First-principles data

At the r²SCAN level, CuMgZnAlSe4 (space group I-4, No. 82) shows a calculated density of 4.48 g/cm^3, an energy relative to competing phases of 8 meV atom⁻¹ and an energy of cohesion of 3.55 eV per atom.

At the r2SCAN+rVV10 level, EuCu16Cd7Sn8Te24S8 (space group Cm) shows a calculated density of 5.87 g/cm^3, an energy relative to competing phases of 56 meV atom⁻¹ and an energy of cohesion of 3.30 eV per atom.